Experiment gives unstrained InGaZnO4 (amorphous) an electron mass of 0.34 m_e. Calculations on InGaZnO4 (R3m) (-1.5% biaxial strain in the (0001) plane) with DFT (r2SCAN) yield a m_e* of 0.23 m0.
With WC, we obtain for GaBN2 (R3m) a ΔE_f of -0.47 eV/atom.
With DFT-PBE, we obtain for ScInGa2O6 (R3) (+1.6% biaxial strain in the (0001) plane) an average volume per atom of 11.6 Å^3/atom.
With r2SCAN+SOC, we obtain for 4H-germanium carbide (started as P63mc (form 2)) a structural energy difference relative to the P3m1 form of -0.40 meV/atom.
Calculations on ordered Cs0.5K0.5F (P4/mmm) with GW (G₀W₀@PBE) yield a computed band gap E_g of 8.19 eV.
With SevenNet-l3i5 (machine-learned potential), we obtain for ordered SrZr0.5Hf0.5O3 (Pmm2) a Voigt–Reuss–Hill shear modulus of 65.43 GPa, a VRH-averaged elastic modulus E of 170.5 GPa, a ν_VRH of 0.303, a longitudinal sound speed in the polycrystalline material of 6.127 km s⁻¹, a polycrystalline transverse sound velocity of 3.256 km s⁻¹ and a θ_D^el of 443.6 K.
Calculations on Ru4Pt2NiAl7 (P4mm) (-1.2% uniaxial strain along [110]) with DFT (r2SCAN) yield a strain averaged over the two transverse directions of 0.309 %.
With vdW-DF-C09, we obtain for KLaSiS4 (P21/m) (+1.2% biaxial strain in the (001) plane) an elastic strain energy of 1.585 meV/atom and a mean in-plane stress (negative in compression) of 0.847 GPa.